First-principles data

Crystal & Symmetry & Theory & Remark & Alloy formation enthalpy from the Amm2 parent compounds W$_2$IrRh$_5$ and V$_2$IrRh$_5$ [meV/atom] \\
\hline
orthorhombic Rh$_5$IrWV & Amm2, No. 38 & rVV10 & doubtful: it includes the strain energy of another functional's geometry & -2.804 \\